Crystal	Symmetry	Case	Method	Remark	Result
In2(C2O4)(SeO3)2·4H2O	P-1, triclinic	n-type conduction	HSE06 + spin-orbit coupling	The electrons are so heavy that they may hop rather than move in bands, which the calculation assumes	Seebeck coefficient at 600 K and a carrier concentration of 1e+18 cm⁻³ -736 μV K⁻¹; Seebeck coefficient at 600 K and a carrier concentration of 1e+19 cm⁻³ -537 μV K⁻¹; Seebeck coefficient at 600 K and a carrier concentration of 1e+20 cm⁻³ -338 μV K⁻¹; Seebeck coefficient at 600 K and a carrier concentration of 1e+21 cm⁻³ -133 μV K⁻¹
Sr2Pt3O8	R-3m	at 300 K	DFT-r2SCAN	-	lattice thermal conductivity (kL) 21 W m-1 K-1; lattice thermal conductivity κ_pure of isotopically pure material 21 W m-1 K-1; lattice thermal conductivity at a grain size of 100 nm 10 W m-1 K-1; phonon thermal diffusivity 9.7 mm²/s; isochoric volumetric heat capacity 2.19 MJ/(m³ K); specific-heat-weighted anharmonic phonon linewidth in percent of frequency 0.69
Ca4OCl6	P63mc, hexagonal	-	DFT-r2SCAN	-	switching energy barrier ΔE (upper limit) 169 meV atom⁻¹; polar double-well depth (upper bound) 169 meV atom⁻¹; upper bound on the ideal switching field 296 MV/cm; excess energy of the non-polar reference phase over the polar crystal 169 meV atom⁻¹
phosphorus nitride imide	P212121, orthorhombic	-	DFT-r2SCAN	-	one-dimensional rms displacement of P atoms at 298 K 0.061 Å; one-dimensional rms displacement of N atoms at 298 K 0.078 Å; one-dimensional rms displacement of H atoms at 298 K 0.162 Å
Pr2Cu2O5	Pbam, orthorhombic	-	DFT-r2SCAN	-	mass-specific isochoric heat capacity at 298 K 0.382 kJ/(kg K)
trilithium arsenide	P63/mmc, hexagonal	-	DFT-r2SCAN	-	one-dimensional rms displacement of Li atoms at 298 K 0.148 Å; one-dimensional rms displacement of As atoms at 298 K 0.092 Å
D024 TiPd3	-	Pd 3d level, reference: palladium, in space group 225	DFT-r2SCAN	-	binding energy EB (EF = 0) 336.50 eV; chemical shift of the core level 1.42 eV; ΔBE (initial-state contribution) 0.92 eV; core-level shift due to final-state effects 0.49 eV
BaCr(PO4)2	C2/m, monoclinic	-	r2SCAN+U	-	F_vib including zero-point energy at 50 K 88 meV atom⁻¹; F_vib including zero-point energy at 100 K 86 meV atom⁻¹; F_vib including zero-point energy at 200 K 78 meV atom⁻¹; F_vib including zero-point energy at 298 K 63 meV atom⁻¹; F_vib including zero-point energy at 600 K -14 meV atom⁻¹; F_vib including zero-point energy at 1000 K -168 meV atom⁻¹